[r²SCAN] Ni at the bcc Mo Σ13 (510)[001] symmetric tilt boundary, solute swapped for a Mo atom 1.6 Å from the plane of the boundary, one per 0.76 nm² of boundary area (remark: this method missed its lab check): energy change on moving the solute from a substitutional site in bulk Mo to the segregation site = -0.15 eV
[RPBE] Ar segregated to the coincidence interface between Mo(110) and TiN(001), 0.84 nm² of interface per solute atom, surface cell ratio 12:10, relative rotation 26.2°, residual TiN strain -1.9% / -4.1% (remark: not checked against measurements; an idealized interface, with no sites tried inside the TiN): E_seg at the most favorable segregation site, relative to a substitutional site in bulk Mo (negative if bound) = -3.27 eV